Calculations on Zr substituting for Ti (13-fold site) in Ti9In3O2 (P-3m1) (1 in 18) with r²SCAN+SOC yield an electronic density of states near the Fermi level (within about 0.4 eV) of 0.935 states/eV per atom.

Calculations on a neutral vacancy on the Ga sublattice (V_{Ga}) (site 3 of 3) in Ca2 Ga4 In1 Pt3 (P-4m2, tetragonal) (30-atom cell) with hybrid DFT (HSE06) yield an electronic density of states near the Fermi level (within about 0.4 eV) of 0.378 states/eV per atom.

With DFT (r2SCAN), we obtain for ZrNi5Si (P4/mmm) an electronic density of states near the Fermi level (within about 0.4 eV) of 0.322 states/eV per atom.

With hybrid DFT (HSE06), we obtain for a neutral vacancy on the In sublattice (V_{In}) in C2 In1 Si1 Zr4 (P-6m2, hexagonal) (32-atom cell) an electronic density of states near the Fermi level (within about 0.4 eV) of 0.352 states/eV per atom.

Calculations on a neutral vacancy on the Sr sublattice (V_{Sr}) in Au4 Ca1 Ga3 Sr2 (P-4m2, tetragonal) (30-atom cell) with DFT (r2SCAN) yield an electronic density of states near the Fermi level (within about 0.4 eV) of 0.459 states/eV per atom.

With hybrid DFT (HSE06), we obtain for Ru7 Si8 Zn1 (I4/mmm, tetragonal) (close pair) an electronic density of states near the Fermi level (within about 0.4 eV) of 0.188 states/eV per atom.

Calculations on neutral Al on the Ni site (Al_{Ni}) (next to 3 Al, 3 Ni and 6 Pt) in Al2 Ni3 Pt4 (C2/m, monoclinic) (36-atom cell) with r²SCAN+rVV10 yield an electronic density of states near the Fermi level (within about 0.4 eV) of 0.851 states/eV per atom.

Calculations on In1 Ir1 O4 (P2_1/c, monoclinic) with DFT (PBEsol) yield an electronic density of states near the Fermi level (within about 0.4 eV) of 0.527 states/eV per atom.

Calculations on ScURe4 (P63mc) with mBEEF yield an electronic density of states near the Fermi level (within about 0.4 eV) of 1.486 states/eV per atom, a spin polarisation near the Fermi level of 34.17 % and a maximum site-projected spin moment of 1.710 μB.

With HSEsol, we obtain for In2 Ir3 Zr2 (R-3m, rhombohedral) an electronic density of states near the Fermi level (within about 0.4 eV) of 0.216 states/eV per atom.

With DFT (r2SCAN), we obtain for neutral Mo on the Ta site (Mo_{Ta}) (next to 6 Se) in Mo1 Se3 Ta1 Te1 (Pmm2, orthorhombic) (24-atom cell) (remark: doubtful: the cell's symmetry or starting geometry may have kept it from a lower structure) an electronic density of states near the Fermi level (within about 0.4 eV) of 0.514 states/eV per atom.

With DFT (PBEsol), we obtain for SnSi7GeC (Cm) an electronic density of states near the Fermi level (within about 0.4 eV) of 0.117 states/eV per atom, a G_Hill of 54.04 GPa, an isotropic Young's modulus in the Voigt–Reuss–Hill (VRH) scheme of 135.8 GPa, a Γ-point frequency of the computational cell's topmost phonon branch of 694.4 cm-1, an enthalpy of mixing ΔH_mix from the Cm end members SnSi8C and SnGe8C of -10.68 meV per atom and a VRH Poisson's ratio of 0.257.

Calculations on Bi replacing Te (Bi_{Te}) in Pt1 Se1 Te1 (P-3m1, trigonal) (25% Bi) with DFT (r2SCAN) yield an electronic density of states near the Fermi level (within about 0.4 eV) of 0.324 states/eV per atom.

With HSE12s, we obtain for a neutral vacancy on the Ti sublattice (V_{Ti}) in K2 O6 Ru1 Ti1 (Fm-3m, cubic) (40-atom cell) an electronic density of states near the Fermi level (within about 0.4 eV) of 0.188 states/eV per atom.

With DFT (r2SCAN), we obtain for In3 Ni2 (P-3m1, trigonal) an electronic density of states near the Fermi level (within about 0.4 eV) of 0.324 states/eV per atom.

Calculations on Hg replacing Al (Hg_{Al}) (next to 6 Al and 6 Co) in Al5 Co2 (P6_3/mmc, hexagonal) (1 in 20) with r²SCAN+rVV10 yield an electronic density of states near the Fermi level (within about 0.4 eV) of 0.330 states/eV per atom.